Relaxed structures from a DFT study of interstitial O near the interface of amorphous HfO2 on amorphous In2O3

They can include metastable forms and reference structures, such as a clean host or a free molecule. Learned potentials proposed many of the starting structures, and made any amorphous part.

A periodic cell (Hf40In52O159, charge -2), relaxed in r2SCAN:
251
Lattice="11 0 0 0 11 0 0 0 26.2338" pbc="T T T"
O 9.524 7.132 0.212
Hf 7.71 8.168 0.191
O 5.895 9.491 0.164
Hf 5.53 5.548 0.322
O 0.021 4.609 0.398
O 3.874 6.551 0.539
In 9.858 0.254 0.61
O 1.083 0.83 0.554
In 1.81 5.757 0.631
O 7.749 0.875 0.718
O 2.73 3.713 0.98
O 2.832 9.674 1.105
In 5.745 0.355 1.35
In 0.78 2.941 1.419
In 4.409 8.358 1.535
O 3.789 1.285 1.563
O 6.476 7.232 1.63
O 8.674 9.329 1.639
O 9.915 2.016 1.846
In 10.71 8.355 1.925
In 7.935 2.9 2.036
O 5.555 4.628 2.075
O 1.493 7.288 2.122
In 2.14 0.149 2.445
O 6.105 2.019 2.604
In 4.182 3.073 2.694
O 1.021 4.778 2.897
O 8.229 4.777 2.976
O 5.548 10.008 3.033
O 0.187 10.217 3.066
O 1.387 1.961 3.268
In 7.473 9.154 3.306
O 4.274 7.398 3.447
In 6.434 5.94 3.471
In 10.132 5.338 3.609
O 9.972 7.455 3.721
In 2.341 6.428 3.824
In 10.284 1.402 3.869
O 8.249 2.01 4.049
O 3.493 4.481 4.191
In 6.35 0.959 4.539
O 7.116 7.579 4.508
O 2.694 10.526 4.456
O 4.37 1.964 4.618
O 10.416 3.405 4.693
In 1.553 3.597 4.679
In 4.225 8.98 4.873
O 7.864 10.441 4.883
In 0.804 9.611 5.073
O 2.226 8.035 5.307
O 6.42 4.971 5.416
In 8.327 3.558 5.525
O 1.267 5.568 5.601
In 8.916 7.505 5.644
O 10.683 0.47 5.672
O 9.25 5.48 5.691
In 4.798 3.676 5.814
In 3.22 0.829 6.099
O 5.12 10.617 6.087
O 6.714 2.352 6.202
O 1.852 2.523 6.434
O 10.329 8.877 6.464
In 8.966 10.55 6.637
O 4.606 7.818 6.659
In 2.634 6.7 7.025
In 10.759 4.968 7.084
In 6.018 6.238 7.196
O 7.552 7.814 7.207
O 4.178 5.114 7.288
O 4.236 2.27 7.448
O 9.651 3.094 7.395
In 0.326 1.555 7.511
O 1.849 10.819 7.496
In 6.03 1.295 7.828
In 5.748 9.236 7.834
O 7.403 10.687 8.095
O 1.596 5.003 8.177
O 10.111 0.073 8.389
O 10.097 6.516 8.367
In 2.987 3.55 8.53
O 1.713 7.685 8.612
In 0.256 9.15 8.556
O 7.263 5.07 8.654
O 4.677 10.841 8.902
In 8.226 7.118 9.137
O 5.944 7.591 9.153
In 8.72 3.438 9.315
O 1.545 2.087 9.35
In 2.589 0.179 9.484
O 6.692 2.249 9.586
O 9.479 8.845 9.732
In 0.735 6.058 9.764
O 10.484 4.321 9.913
In 8.63 10.821 10.006
O 4.028 3.949 10.286
In 6.032 4.298 10.251
O 1.211 9.928 10.426
In 5.519 0.665 10.723
O 9.416 1.792 10.669
O 6.654 9.953 10.954
In 0.45 2.904 11.065
In 5.651 7.934 11.196
O 3.517 0.629 11.318
O 7.887 4.279 11.288
O 7.883 7.311 11.252
O 3.549 7.398 11.284
O 1.638 4.787 11.508
O 0.456 7.183 11.489
O 5.709 5.795 11.753
In 9.682 8.28 11.834
In 2.001 8.637 11.855
In 3.622 5.379 11.954
O 9.022 10.309 12.106
O 5.742 1.982 12.389
In 8.437 2.681 12.437
O 6.988 1.142 12.451
O 1.092 1.665 12.764
In 3.351 1.98 12.84
In 7.667 5.849 12.761
O 10.301 3.704 12.855
In 0.249 5.559 13.006
In 10.592 0.101 13.194
O 4.2 3.774 13.25
O 5.798 8.598 13.235
O 0.181 9.114 13.332
In 7.206 10.121 13.268
O 9.506 6.798 13.434
O 3.093 9.081 13.582
O 9.33 1.599 14.022
O 7.196 3.514 14.144
O 4.009 6.128 14.241
O 1.472 4.149 14.335
O 3.684 1.002 14.62
Hf 0.187 2.7 14.609
O 6.749 6.025 14.605
O 8.655 9.218 14.733
Hf 5.363 4.356 14.814
O 0.825 6.597 14.756
Hf 4.487 8.117 14.771
In 2.237 10.463 14.841
O 6.89 0.369 15.119
O 0.51 0.583 15.131
Hf 10.456 8.096 15.139
Hf 7.95 2.245 15.58
O 9.692 3.663 15.64
Hf 2.417 5.57 15.56
O 1.199 8.909 15.782
O 6.13 8.435 15.902
O 3.579 3.912 15.984
O 3.841 9.797 16.133
Hf 4.926 0.656 16.214
O 5.897 2.637 16.242
O 9.264 6.572 16.295
Hf 7.166 6.867 16.44
O 3.335 7.234 16.403
Hf 8.077 10.117 16.492
O 9.126 0.874 16.586
O 0.904 2.478 16.619
O 5.698 5.391 16.711
O 10.057 9.461 16.907
Hf 9.414 4.768 17.277
Hf 0.082 0.786 17.386
O 8.037 3.27 17.445
O 1.704 5.104 17.397
Hf 2.275 8.58 17.428
O 6.26 10.758 17.479
O 3.658 1.215 17.636
Hf 2.569 3.174 17.662
O 7.856 8.407 17.768
O 1.514 10.465 17.928
Hf 6.245 4.018 17.994
O 7.656 5.646 18.238
O 0.654 7.541 18.163
O 4.409 3.468 18.568
O 10.599 4.481 18.805
Hf 9.909 8.656 18.797
O 8.477 10.422 18.815
O 10.09 1.583 19.031
O 1.504 1.72 18.973
Hf 6.572 9.707 19.124
O 3.184 9.089 19.243
Hf 2.927 0.202 19.389
Hf 1.204 5.865 19.385
O 5.847 7.869 19.379
O 2.139 3.939 19.649
O 3.146 6.316 19.571
O 9.09 7.198 19.887
O 4.981 10.774 19.9
Hf 0.248 2.959 20.134
O 6.151 4.49 20.078
Hf 7.164 6.424 20.201
O 10.496 9.91 20.249
Hf 8.952 0.623 20.421
Hf 4.103 3.692 20.534
Hf 4.042 7.692 20.529
O 7.215 1.817 20.577
O 0.54 7.432 20.688
O 3.663 1.735 20.797
O 7.196 10.258 21.048
O 0.295 4.935 21.196
O 1.927 10.78 21.215
O 9.59 2.511 21.329
O 8.44 5.153 21.282
Hf 5.641 0.795 21.544
O 5.503 6.66 21.511
Hf 0.861 9.121 21.738
Hf 7.463 3.504 21.816
Hf 9.909 6.551 21.84
O 1.097 2.499 21.998
O 3.208 4.749 21.983
O 7.822 7.618 21.961
O 5.388 2.866 22.142
O 2.804 8.072 22.062
O 9.339 0.142 22.362
O 10.028 8.546 22.637
O 4.263 10.937 22.71
Hf 2.481 1.08 22.827
Hf 8.06 9.576 22.869
Hf 1.323 4.465 23.036
O 6.479 4.787 23.189
O 0.628 6.464 23.249
Hf 10.241 1.812 23.279
Hf 6.548 6.802 23.377
O 6.794 0.324 23.487
O 8.211 2.759 23.482
Hf 4.457 4.423 23.619
O 6.176 8.834 23.595
O 0.817 0.618 23.806
O 3.007 2.841 23.813
O 1.175 9.051 23.818
O 9.165 6.305 23.86
O 10.744 3.685 24.005
O 4.609 6.449 23.992
Hf 2.656 7.325 24.026
O 2.527 5.25 24.497
Hf 5.055 10.306 24.521
Hf 10.49 7.89 24.681
O 8.592 9.027 24.78
O 3.151 0.438 24.855
O 3.552 8.934 24.88
O 9.377 1.123 24.999
Hf 7.457 1.793 25.102
In 9.411 4.828 25.361
O 6.91 6.554 25.421
O 5.502 1.156 25.548
O 4.99 3.917 25.507
O 1.308 7.404 25.613
Hf 1.817 10.081 25.579
In 3.556 2.26 25.871
O 7.88 3.593 26.157
O 10.887 9.495 26.23

A periodic cell (Hf40In52O159, charge -1, net moment 1 μB), relaxed in r2SCAN:
251
Lattice="11 0 0 0 11 0 0 0 26.2338" pbc="T T T"
O 10.888 9.497 0.008
O 9.524 7.143 0.234
Hf 7.718 8.162 0.2
O 5.864 9.486 0.214
Hf 5.559 5.518 0.325
O 0.008 4.6 0.411
O 3.886 6.506 0.526
In 9.85 0.25 0.607
O 1.083 0.831 0.563
In 1.81 5.737 0.6
O 7.743 0.883 0.725
O 2.728 3.705 0.987
O 2.819 9.673 1.113
In 5.742 0.359 1.367
In 0.779 2.933 1.425
In 4.374 8.325 1.466
O 3.786 1.282 1.576
O 6.497 7.222 1.644
O 8.679 9.344 1.648
O 9.92 2.003 1.855
In 10.716 8.348 1.921
In 7.941 2.878 2.037
O 5.558 4.634 2.095
O 1.494 7.267 2.107
In 2.139 0.149 2.451
O 6.101 2.038 2.609
In 4.182 3.076 2.696
O 1.022 4.767 2.906
O 8.235 4.73 3.043
O 5.625 10.121 3.142
O 0.199 10.201 3.087
O 1.388 1.956 3.282
In 7.498 9.149 3.319
O 4.265 7.453 3.411
In 6.461 5.938 3.471
In 10.147 5.335 3.622
O 9.959 7.449 3.718
In 2.35 6.429 3.81
In 10.293 1.387 3.876
O 8.255 1.961 4.044
O 3.494 4.494 4.193
In 6.347 0.924 4.524
O 7.115 7.578 4.519
O 2.704 10.528 4.468
O 4.361 1.97 4.621
O 10.414 3.393 4.7
In 1.554 3.598 4.683
In 4.242 8.996 4.864
O 7.892 10.407 4.919
In 0.82 9.607 5.086
O 2.238 8.029 5.298
O 6.42 4.976 5.422
In 8.321 3.553 5.483
O 1.254 5.571 5.594
O 10.701 0.463 5.682
O 9.25 5.473 5.7
In 8.921 7.5 5.651
In 4.806 3.676 5.809
In 3.222 0.839 6.101
O 5.124 10.629 6.106
O 6.714 2.346 6.178
O 1.851 2.532 6.444
O 10.343 8.865 6.468
O 4.616 7.828 6.646
In 8.986 10.544 6.65
In 2.631 6.695 7.011
In 10.752 4.954 7.092
In 6.017 6.244 7.196
O 7.561 7.811 7.214
O 4.176 5.12 7.274
O 4.241 2.278 7.445
O 9.645 3.078 7.39
In 0.329 1.553 7.516
O 1.861 10.823 7.49
In 6.032 1.29 7.807
In 5.755 9.239 7.836
O 7.41 10.69 8.089
O 1.597 5.002 8.165
O 10.122 0.064 8.395
O 10.1 6.513 8.37
In 2.984 3.549 8.524
O 7.256 5.069 8.65
O 1.715 7.677 8.598
In 0.255 9.132 8.568
O 4.682 10.845 8.894
In 8.227 7.108 9.14
O 5.937 7.59 9.145
O 1.547 2.082 9.345
In 8.714 3.429 9.309
In 2.593 0.174 9.479
O 6.692 2.248 9.564
O 9.475 8.841 9.731
In 0.742 6.046 9.763
O 10.492 4.3 9.88
In 8.626 10.813 10.01
O 4.027 3.954 10.272
In 6.029 4.292 10.253
O 1.226 9.913 10.412
In 5.522 0.665 10.715
O 9.404 1.785 10.656
O 6.663 9.955 10.919
In 0.444 2.898 11.062
O 7.88 7.303 11.247
In 5.652 7.932 11.191
O 3.522 0.643 11.302
O 7.89 4.274 11.273
O 3.546 7.398 11.279
O 1.636 4.785 11.496
O 0.448 7.179 11.478
O 5.708 5.793 11.745
In 9.675 8.275 11.839
In 1.994 8.629 11.864
In 3.62 5.382 11.956
O 9.019 10.306 12.104
O 6.985 1.137 12.428
O 5.746 1.994 12.368
In 8.433 2.679 12.434
O 1.088 1.659 12.754
In 3.346 1.981 12.837
O 10.3 3.701 12.838
In 7.663 5.84 12.761
In 0.246 5.557 13.004
In 10.58 0.09 13.216
O 4.201 3.773 13.239
O 5.798 8.612 13.217
O 0.185 9.108 13.319
In 7.207 10.128 13.278
O 9.501 6.792 13.429
O 3.096 9.087 13.577
O 9.328 1.602 14.016
O 7.197 3.519 14.132
O 4.005 6.131 14.23
O 1.469 4.152 14.324
O 3.687 1.003 14.612
Hf 0.185 2.702 14.607
O 6.74 6.03 14.6
O 0.823 6.6 14.748
O 8.671 9.235 14.725
Hf 5.359 4.359 14.812
Hf 4.489 8.122 14.766
In 2.241 10.467 14.845
O 6.892 0.374 15.113
O 0.512 0.586 15.127
Hf 10.455 8.096 15.144
Hf 7.949 2.252 15.579
O 9.69 3.668 15.631
Hf 2.416 5.574 15.556
O 1.197 8.912 15.776
O 6.142 8.445 15.882
O 3.575 3.916 15.976
O 3.846 9.799 16.128
Hf 4.927 0.66 16.213
O 5.898 2.643 16.234
O 9.261 6.576 16.289
Hf 7.165 6.871 16.439
O 3.336 7.24 16.393
Hf 8.078 10.12 16.493
O 9.126 0.88 16.583
O 0.901 2.481 16.614
O 5.697 5.395 16.708
O 10.055 9.462 16.911
Hf 9.413 4.771 17.274
Hf 0.08 0.792 17.39
O 8.037 3.275 17.441
O 1.703 5.109 17.393
Hf 2.272 8.582 17.426
O 6.262 10.764 17.477
O 3.656 1.219 17.631
Hf 2.567 3.178 17.66
O 7.852 8.411 17.765
O 1.514 10.468 17.922
Hf 6.245 4.024 17.994
O 7.656 5.651 18.237
O 0.651 7.543 18.158
O 4.407 3.474 18.565
O 10.597 4.484 18.803
Hf 9.909 8.66 18.803
O 8.475 10.425 18.82
O 10.085 1.586 19.034
O 1.5 1.724 18.969
Hf 6.57 9.712 19.126
O 3.182 9.093 19.237
Hf 2.925 0.206 19.386
Hf 1.201 5.867 19.382
O 5.845 7.874 19.38
O 2.136 3.941 19.649
O 3.143 6.318 19.571
O 9.082 7.207 19.894
O 4.978 10.78 19.898
Hf 0.244 2.962 20.134
O 6.149 4.494 20.078
Hf 7.16 6.427 20.202
O 10.495 9.916 20.253
Hf 8.949 0.625 20.426
Hf 4.1 3.698 20.532
Hf 4.038 7.697 20.524
O 7.213 1.82 20.587
O 0.532 7.438 20.683
O 3.663 1.739 20.797
O 7.19 10.26 21.056
O 0.29 4.938 21.197
O 1.927 10.782 21.216
O 9.588 2.514 21.336
O 8.435 5.159 21.289
Hf 5.635 0.801 21.541
O 5.498 6.665 21.509
Hf 0.858 9.124 21.737
Hf 7.46 3.509 21.823
Hf 9.908 6.554 21.841
O 1.094 2.498 22
O 3.204 4.749 21.987
O 7.816 7.621 21.975
O 5.384 2.873 22.146
O 2.801 8.081 22.059
O 9.335 0.144 22.369
O 10.025 8.548 22.643
O 4.264 10.94 22.719
Hf 2.478 1.082 22.827
Hf 8.058 9.578 22.877
Hf 1.322 4.466 23.032
O 6.475 4.792 23.2
O 0.639 6.471 23.24
Hf 10.24 1.812 23.281
Hf 6.526 6.809 23.375
O 6.793 0.332 23.502
O 8.213 2.775 23.495
Hf 4.453 4.42 23.62
O 6.176 8.84 23.621
O 0.816 0.618 23.814
O 3.006 2.84 23.818
O 1.172 9.054 23.822
O 9.186 6.304 23.876
O 10.751 3.682 24.01
O 4.593 6.451 23.978
Hf 2.649 7.326 24.019
O 2.517 5.248 24.507
Hf 5.048 10.314 24.526
Hf 10.489 7.888 24.684
O 8.595 9.033 24.793
O 3.148 0.438 24.86
O 3.549 8.929 24.899
O 9.372 1.133 25.006
Hf 7.449 1.793 25.101
In 9.412 4.804 25.351
O 6.903 6.565 25.422
O 4.99 3.905 25.511
O 5.498 1.15 25.563
O 1.303 7.402 25.614
Hf 1.809 10.086 25.575
In 3.552 2.255 25.875
O 7.863 3.608 26.175

A periodic cell (Hf40In52O159), relaxed in r2SCAN:
251
Lattice="11 0 0 0 11 0 0 0 26.2338" pbc="T T T"
O 10.884 9.501 0.015
Hf 7.718 8.154 0.207
Hf 5.576 5.498 0.328
O 9.524 7.155 0.26
O 5.845 9.479 0.251
O 10.986 4.592 0.42
O 3.891 6.471 0.533
In 9.835 0.243 0.623
O 1.071 0.839 0.569
In 1.806 5.713 0.58
O 7.732 0.886 0.741
O 2.721 3.694 0.993
O 2.8 9.681 1.119
In 5.731 0.355 1.385
In 0.767 2.921 1.413
In 4.333 8.307 1.427
O 3.783 1.282 1.59
O 6.508 7.203 1.648
O 8.67 9.353 1.657
O 9.91 1.995 1.877
In 10.721 8.336 1.899
In 7.931 2.867 2.039
O 5.574 4.621 2.105
O 1.507 7.258 2.087
In 2.129 0.156 2.451
O 6.098 2.028 2.636
In 4.186 3.076 2.696
O 1.019 4.763 2.898
O 8.235 4.706 3.076
O 0.202 10.192 3.073
O 5.625 10.153 3.198
O 1.378 1.958 3.284
In 7.49 9.164 3.319
O 4.266 7.484 3.396
In 6.47 5.948 3.463
In 10.151 5.339 3.604
O 9.995 7.454 3.72
In 2.361 6.436 3.788
In 10.294 1.411 3.898
O 8.255 1.966 4.07
O 3.499 4.512 4.176
O 7.14 7.581 4.511
O 2.691 10.549 4.487
In 6.341 0.934 4.552
O 4.345 1.994 4.636
O 10.424 3.412 4.733
In 1.569 3.603 4.664
In 4.243 9.032 4.848
O 7.903 10.413 4.92
In 0.808 9.589 5.044
O 2.243 8.036 5.279
O 6.407 5.013 5.423
In 8.299 3.583 5.459
O 1.269 5.582 5.569
In 8.943 7.514 5.645
O 10.724 0.465 5.683
O 9.238 5.488 5.67
In 4.798 3.706 5.807
In 3.213 0.858 6.12
O 5.116 10.674 6.125
O 6.697 2.389 6.188
O 1.839 2.542 6.435
O 10.368 8.873 6.456
O 4.62 7.897 6.633
In 9.008 10.545 6.638
In 10.757 4.934 7.019
In 2.62 6.711 6.992
O 4.167 5.175 7.239
In 6.008 6.314 7.167
O 7.583 7.87 7.197
O 4.224 2.322 7.45
O 9.644 3.088 7.402
In 0.333 1.573 7.529
O 1.888 10.863 7.565
In 6.023 1.358 7.841
In 5.758 9.306 7.853
O 7.421 10.761 8.038
O 1.561 4.992 8.143
O 10.075 6.439 8.321
O 10.142 0.068 8.38
In 2.974 3.587 8.53
O 7.276 5.118 8.625
O 1.686 7.659 8.571
In 0.366 9.23 8.568
O 4.712 10.922 8.939
In 8.261 7.14 9.1
O 5.921 7.597 9.085
In 8.693 3.492 9.301
O 1.529 2.123 9.354
In 2.665 0.279 9.556
O 6.643 2.363 9.584
In 0.698 6.035 9.731
O 9.561 8.829 9.69
O 10.438 4.324 9.98
In 8.641 10.775 9.967
O 4.04 4.13 10.194
In 6.035 4.441 10.225
O 1.361 9.927 10.411
O 9.348 1.785 10.553
O 6.697 9.954 10.738
In 5.609 0.745 10.784
In 0.391 2.862 11.083
In 5.646 7.989 11.123
O 7.885 7.304 11.19
O 3.541 7.41 11.213
O 3.639 0.986 11.3
O 7.81 4.268 11.377
O 1.62 4.744 11.504
O 0.425 7.137 11.467
O 5.69 5.887 11.743
In 9.665 8.27 11.81
In 3.598 5.398 11.94
In 1.982 8.581 11.879
O 9.023 10.302 12.048
In 8.356 2.516 12.319
O 6.747 1.163 12.42
O 1.036 1.641 12.759
In 7.576 5.929 12.805
O 10.221 3.652 12.863
In 3.113 2.119 12.956
In 0.174 5.503 12.962
O 4.349 3.705 13.109
O 5.798 8.738 13.118
In 7.162 10.277 13.216
O 0.197 9.016 13.308
O 9.428 6.799 13.421
O 3.132 8.965 13.586
In 10.287 10.863 13.585
O 6.843 3.09 13.944
O 9.236 1.622 14.032
O 3.842 6.053 14.125
O 1.512 4.064 14.265
O 6.321 6.353 14.533
O 3.679 0.979 14.592
Hf 0.179 2.652 14.572
O 8.793 9.436 14.622
O 7.489 4.182 14.723
Hf 4.634 8.005 14.678
Hf 5.265 4.398 14.823
O 0.7 6.469 14.778
In 2.272 10.395 14.793
O 0.519 0.537 15.147
Hf 10.426 8.03 15.147
O 6.883 0.371 15.157
Hf 2.354 5.554 15.538
Hf 7.961 2.223 15.66
O 1.183 8.857 15.74
O 9.795 3.572 15.754
O 6.277 8.572 15.817
O 3.58 3.913 15.933
O 3.853 9.765 16.132
Hf 4.931 0.629 16.216
O 9.109 6.509 16.203
O 5.907 2.612 16.323
O 3.378 7.196 16.324
Hf 7.105 6.882 16.491
Hf 8.031 10.061 16.498
O 9.133 0.819 16.592
O 1.002 2.429 16.569
O 5.694 5.379 16.732
O 9.967 9.257 16.875
Hf 9.384 4.743 17.298
Hf 0.118 0.829 17.408
O 1.731 5.076 17.399
Hf 2.322 8.569 17.36
O 8.066 3.23 17.537
O 6.258 10.764 17.522
O 3.658 1.189 17.649
Hf 2.581 3.154 17.677
O 7.772 8.368 17.805
O 1.468 10.429 17.914
Hf 6.248 3.989 18.006
O 0.686 7.507 18.123
O 7.638 5.633 18.264
O 4.404 3.47 18.572
O 10.604 4.485 18.801
Hf 9.957 8.63 18.837
O 8.504 10.375 18.815
O 10.085 1.588 19.04
O 1.496 1.712 18.961
Hf 6.577 9.686 19.148
O 3.162 9.065 19.208
Hf 2.922 0.175 19.383
Hf 1.214 5.859 19.37
O 5.818 7.855 19.388
O 3.155 6.285 19.59
O 2.132 3.919 19.658
O 9.07 7.205 19.9
O 4.957 10.72 19.935
Hf 0.235 2.962 20.144
O 6.141 4.473 20.102
Hf 7.145 6.412 20.213
O 10.51 9.926 20.268
Hf 8.952 0.608 20.423
Hf 4.098 3.69 20.54
Hf 4.026 7.693 20.522
O 7.209 1.803 20.596
O 0.505 7.452 20.644
O 3.671 1.721 20.788
O 7.199 10.252 21.063
O 0.288 4.936 21.197
O 1.934 10.771 21.221
O 9.582 2.504 21.345
O 8.432 5.15 21.296
Hf 5.628 0.788 21.543
O 5.484 6.662 21.519
Hf 0.857 9.118 21.743
Hf 7.454 3.498 21.827
Hf 9.905 6.546 21.84
O 1.092 2.488 22.002
O 3.201 4.737 21.998
O 7.808 7.61 21.988
O 2.787 8.077 22.06
O 5.377 2.859 22.161
O 9.331 0.137 22.375
O 10.021 8.538 22.646
O 4.261 10.937 22.737
Hf 2.476 1.077 22.829
Hf 8.057 9.569 22.886
Hf 1.322 4.461 23.031
O 6.47 4.788 23.206
O 0.652 6.475 23.22
Hf 10.236 1.8 23.286
Hf 6.504 6.808 23.377
O 6.792 0.328 23.517
O 8.213 2.781 23.512
Hf 4.45 4.408 23.625
O 6.173 8.839 23.641
O 0.817 0.608 23.823
O 3 2.833 23.824
O 1.165 9.049 23.83
O 9.207 6.293 23.892
O 10.756 3.67 24.014
O 4.578 6.443 23.985
Hf 2.637 7.319 24.019
O 2.503 5.239 24.52
Hf 5.04 10.31 24.536
Hf 10.483 7.88 24.687
O 8.595 9.029 24.803
O 3.145 0.436 24.871
O 3.538 8.921 24.918
O 9.366 1.128 25.019
Hf 7.441 1.78 25.101
In 9.403 4.769 25.335
O 6.901 6.562 25.422
O 4.988 3.891 25.518
O 5.492 1.138 25.58
O 1.288 7.385 25.615
Hf 1.795 10.094 25.567
In 3.549 2.25 25.878
O 7.846 3.608 26.189

A periodic cell (Hf40In52O159), relaxed in r2SCAN:
251
Lattice="11 0 0 0 11 0 0 0 26.2338" pbc="T T T"
O 10.882 9.499 0.013
Hf 7.715 8.146 0.206
Hf 5.576 5.493 0.321
O 9.521 7.154 0.261
O 5.835 9.476 0.257
O 10.977 4.588 0.421
O 3.886 6.462 0.523
In 9.832 0.241 0.622
O 1.067 0.842 0.565
In 1.801 5.707 0.58
O 7.73 0.881 0.74
O 2.717 3.691 0.99
O 2.79 9.687 1.112
In 5.728 0.354 1.386
In 0.763 2.917 1.408
In 4.313 8.302 1.406
O 3.782 1.285 1.592
O 6.506 7.192 1.638
O 8.668 9.352 1.657
O 9.908 1.992 1.879
In 10.725 8.34 1.895
In 7.931 2.87 2.036
O 5.575 4.62 2.101
O 1.514 7.265 2.081
In 2.126 0.161 2.448
O 6.101 2.031 2.632
In 4.188 3.08 2.695
O 1.024 4.773 2.894
O 8.241 4.713 3.067
O 0.203 10.197 3.075
O 5.632 10.172 3.217
O 1.377 1.965 3.283
In 7.496 9.183 3.325
In 6.479 5.954 3.45
O 4.264 7.501 3.384
In 10.154 5.346 3.596
O 10.008 7.461 3.719
In 2.365 6.447 3.785
In 10.296 1.419 3.902
O 8.258 1.979 4.072
O 3.503 4.522 4.176
O 7.148 7.588 4.503
O 2.695 10.564 4.49
In 6.349 0.951 4.554
O 4.353 2.008 4.64
O 10.428 3.423 4.733
In 1.572 3.613 4.66
In 4.247 9.049 4.837
O 7.91 10.425 4.933
In 0.813 9.6 5.047
O 2.251 8.048 5.276
O 6.413 5.026 5.412
In 8.307 3.597 5.462
O 1.28 5.594 5.569
In 8.953 7.53 5.636
O 10.73 0.476 5.69
O 9.244 5.503 5.667
In 4.803 3.724 5.809
In 3.216 0.876 6.123
O 5.119 10.694 6.137
O 6.706 2.404 6.191
O 1.845 2.557 6.431
O 10.377 8.883 6.463
O 4.628 7.917 6.627
In 9.015 10.552 6.653
In 10.768 4.959 7.015
In 2.631 6.728 6.99
In 6.029 6.347 7.141
O 4.189 5.2 7.25
O 7.593 7.895 7.188
O 9.661 3.116 7.414
In 0.347 1.59 7.534
O 4.233 2.344 7.451
O 1.907 10.882 7.581
In 6.033 1.373 7.843
In 5.747 9.345 7.843
O 1.576 5.011 8.143
O 7.433 10.773 8.062
O 10.071 6.44 8.339
O 10.154 0.09 8.387
In 2.989 3.607 8.54
O 7.283 5.171 8.6
O 1.687 7.677 8.565
In 0.387 9.265 8.583
O 4.745 10.963 8.974
In 8.265 7.187 9.1
O 5.945 7.682 9.106
In 8.724 3.534 9.313
O 1.55 2.138 9.352
In 2.702 0.306 9.576
O 6.661 2.408 9.56
In 0.712 6.055 9.729
O 9.571 8.863 9.708
O 10.479 4.337 10.014
In 8.658 10.811 9.985
O 4.055 4.12 10.217
In 6.04 4.486 10.175
O 1.393 9.948 10.416
O 9.368 1.809 10.56
In 5.633 0.9 10.823
O 6.69 10.087 10.853
In 0.442 2.864 11.091
In 5.633 8.046 11.141
O 3.542 7.419 11.215
O 7.872 7.355 11.192
O 3.656 1.069 11.314
O 7.825 4.282 11.312
O 1.664 4.758 11.531
O 0.416 7.146 11.462
O 5.699 5.923 11.701
In 9.656 8.284 11.836
In 1.976 8.582 11.88
In 3.639 5.406 11.969
O 9.015 10.329 12.071
In 8.419 2.578 12.331
O 6.734 1.355 12.514
O 1.084 1.667 12.767
In 7.559 5.928 12.768
O 10.254 3.653 12.87
In 0.183 5.511 12.948
In 3.145 2.184 12.997
O 5.789 8.777 13.14
O 4.487 3.697 13.159
In 7.118 10.363 13.167
O 0.188 9.01 13.312
O 9.414 6.77 13.42
O 3.124 8.953 13.583
In 10.228 10.823 13.661
O 9.226 1.626 14.043
O 7.269 3.887 14.056
O 3.841 6.055 14.141
O 1.542 4.048 14.268
O 6.315 6.366 14.519
O 3.661 0.967 14.589
Hf 0.211 2.629 14.565
O 8.791 9.398 14.635
Hf 4.632 8.025 14.702
O 0.709 6.466 14.755
In 2.262 10.382 14.779
Hf 5.271 4.466 14.896
O 6.89 0.373 15.138
O 0.513 0.524 15.146
Hf 10.427 8.01 15.176
O 7.463 4.361 15.443
Hf 2.341 5.557 15.548
Hf 7.978 2.217 15.697
O 1.179 8.851 15.747
O 9.804 3.506 15.755
O 6.293 8.55 15.833
O 3.566 3.92 15.953
O 3.865 9.743 16.101
Hf 4.92 0.624 16.2
O 5.876 2.594 16.218
O 9.199 6.538 16.261
O 3.354 7.197 16.325
Hf 7.132 6.836 16.451
Hf 8.014 10.034 16.491
O 9.115 0.812 16.6
O 1.014 2.399 16.566
O 5.593 5.472 16.822
O 9.982 9.309 16.889
Hf 9.366 4.702 17.277
Hf 0.116 0.801 17.409
O 1.7 5.066 17.396
Hf 2.314 8.558 17.373
O 6.25 10.757 17.505
O 3.653 1.171 17.635
O 8.053 3.158 17.619
Hf 2.576 3.146 17.673
O 7.783 8.343 17.796
O 1.486 10.424 17.91
Hf 6.237 3.995 17.987
O 0.68 7.51 18.127
O 7.644 5.607 18.229
O 4.413 3.421 18.568
O 10.584 4.46 18.788
Hf 9.931 8.616 18.822
O 8.48 10.363 18.818
O 10.09 1.557 19.043
O 1.494 1.7 18.96
Hf 6.561 9.684 19.142
O 3.175 9.059 19.212
Hf 2.922 0.17 19.382
Hf 1.194 5.845 19.363
O 5.818 7.854 19.401
O 2.129 3.91 19.65
O 3.136 6.278 19.575
O 9.069 7.176 19.894
O 4.958 10.741 19.919
Hf 0.228 2.947 20.137
O 6.139 4.467 20.071
Hf 7.143 6.401 20.191
O 10.496 9.902 20.258
Hf 8.942 0.596 20.421
Hf 4.095 3.679 20.532
Hf 4.02 7.668 20.521
O 7.207 1.791 20.607
O 0.503 7.432 20.649
O 3.657 1.715 20.799
O 7.183 10.242 21.063
O 0.277 4.921 21.189
O 1.925 10.758 21.216
O 9.577 2.494 21.34
O 8.417 5.143 21.296
Hf 5.623 0.783 21.542
O 5.482 6.629 21.509
Hf 0.848 9.104 21.734
Hf 7.452 3.488 21.827
Hf 9.897 6.535 21.836
O 1.083 2.476 21.999
O 3.194 4.728 21.989
O 7.8 7.604 21.978
O 5.373 2.86 22.148
O 2.784 8.065 22.057
O 9.328 0.125 22.371
O 10.014 8.526 22.642
O 4.258 10.924 22.733
Hf 2.473 1.068 22.821
Hf 8.05 9.557 22.881
Hf 1.317 4.451 23.023
O 6.467 4.774 23.214
O 0.645 6.461 23.217
Hf 10.234 1.788 23.281
Hf 6.501 6.795 23.366
O 6.787 0.32 23.518
O 8.214 2.772 23.51
Hf 4.444 4.403 23.619
O 6.167 8.828 23.64
O 0.816 0.598 23.825
O 2.998 2.824 23.817
O 1.159 9.038 23.825
O 9.199 6.284 23.889
O 10.754 3.658 24.012
O 4.572 6.437 23.975
Hf 2.631 7.311 24.016
O 2.5 5.23 24.512
Hf 5.037 10.303 24.534
Hf 10.477 7.871 24.683
O 8.591 9.021 24.799
O 3.145 0.433 24.866
O 3.531 8.914 24.919
O 9.364 1.12 25.017
Hf 7.438 1.771 25.099
In 9.4 4.757 25.326
O 6.897 6.56 25.414
O 4.982 3.885 25.514
O 5.49 1.131 25.58
O 1.28 7.372 25.611
Hf 1.787 10.096 25.555
In 3.546 2.247 25.875
O 7.841 3.602 26.185
